DFT results

When tetragonal Rb3TcO4 (space group I-42m) (+2% uniaxial strain along [100]) is calculated with RS-DDH, the calculated smallest valence-to-conduction band gap at the same k-point is 3.740 eV.
We ran vdW-DF-C09 on stannite-type CuMn2InSe4 (space group I-42m) (-1% uniaxial strain along [110]) and found that its max. atomic spin moment ms is 4.431 μ_B.
We ran DFT-r2SCAN on hexagonal Mg3Ni2PdGa3 (space group P-6) (+1% uniaxial strain along [11-20]) and found that its average lateral strain is -0.350 %.
We ran TM on LiAu2Al (space group Fm-3m) (on the lattice of ZrAu2Al) and found that its electronic DOS in a window of about ±0.2 eV centered on the Fermi energy is 0.290 states/eV per atom and its Fermi velocity averaged over the Fermi surface is 11.74 10⁵ m/s.
We ran optB88-vdW on orthorhombic SrCuNiP2 (space group F222) (I-4m2 order) and found that its electronic DOS in a window of about ±0.4 eV centered on the Fermi energy is 0.333 states/eV per atom.
When monoclinic In3Al2Sb3As2 (space group Cm) (+1% biaxial strain in the (001) plane) is calculated with DFT-r2SCAN, the strain energy is 1.720 meV per atom and the average in-plane normal stress (+ tensile, − compressive) is 0.920 GPa.
We ran PET-OMat-S (machine-learned potential) on Rh4AuPb3 (space group P4/mmm) and found that its Hill-averaged shear modulus GH is 24.08 GPa, its Young's modulus (Voigt–Reuss–Hill average) is 67.89 GPa, its C11 is 153.6 GPa, its C12 is 101.7 GPa, its C13 is 115.6 GPa and its C33 is 154.7 GPa.
We ran PBEsol+DMFT on monoclinic PdOF3 (space group C2/m) (remark: doubtful: the run may have ended in a false, metastable or unconverged electronic or spin state) and found that its calculated energy band gap is 0.00 eV.
We ran MACE-MPA-0 (machine-learned potential) on tetragonal YO2 (space group I41/amd) and found that its enthalpy of formation is -2.72 eV atom⁻¹.
When tetragonal Fe5WSi4 (space group P4/mmm) is calculated with DFT-HSE06 (remark: without LO-TO splitting), the highest-frequency Γ mode without LO–TO splitting is 525 cm-1.
When orthorhombic scandium oxyfluoride (space group Pmmn) is calculated with r2SCAN+D3(BJ), the calculated energy band gap is 5.10 eV.
When tetragonal Zr2PdCu (space group P4/mmm) (-1% uniaxial strain along [110]) is calculated with DFT-r2SCAN, the cell length a is 3.317 angstrom, the lattice parameter c is 6.502 angstrom, the D_calc is 8.183 g/cc, the nearest-neighbor distance averaged over all atoms is 2.829 angstrom, the shortest Pd–X distance (X in the first shell) is 2.872 angstrom and the longest Pd–neighbour distance in the first coordination sphere is 3.317 angstrom.
We ran r2SCAN+rVV10 on trigonal NaCuCdS2 (space group P3m1) (at 4.5 GPa) and found that its average electron effective mass is 0.20 m_0.
We ran r2SCAN+D4 on monoclinic C6H6N2O4Se (space group Cc) and found that its static dielectric constant is 4.0.
We ran DFT (LDA) on triclinic C27H22N2O (space group P-1) (at 2 GPa) and found that its average electron effective mass is 1.93 m_0.
We ran DFT-r2SCAN on tetragonal CaPb4Se5 (space group I4/m) and found that its mean atomic volume is 28.9 Å³/atom.